Computed values

Compound & Space group & System & Method & Remark & Result \\
\hline
CdS2Zn & #156 & (0001) biaxial strain, ε = +2% & DFT-LDA & - & hole eff. mass (directional harmonic avg.) 0.421 m_e; strain-induced change in total energy 5.988 meV per atom; ⟨σ∥⟩ (tension positive) 2.194 GPa \\
magnesium oxide & #221 & external pressure of 16 GPa & LMBJ & - & hole eff. mass (directional harmonic avg.) 1.095 m_e \\
IrAlF6 & R-3 & - & HSE06 hybrid DFT & doubtful & hole eff. mass (directional harmonic avg.) 6.492 m_e \\
C2H2N2S & #62 & - & r2SCAN+D3(BJ) & doubtful & hole eff. mass (directional harmonic avg.) 3.524 m_e \\
Be2MgS5Zn2 & #160 & - & mBJ & - & hole eff. mass (directional harmonic avg.) 0.705 m_e \\
AlBiHRb & #160 & - & r2SCAN meta-GGA & doubtful & hole eff. mass (directional harmonic avg.) 0.150 m_e \\
CO2 & P42/mnm & at 0.5 GPa & rVV10 & doubtful & hole eff. mass (directional harmonic avg.) 2.890 m_e \\
Cd5HgS3Te3 & #8 & - & DFT (PBEsol) & doubtful: the gap is so narrow that the bands may be inverted & hole eff. mass (directional harmonic avg.) 0.109 m_e \\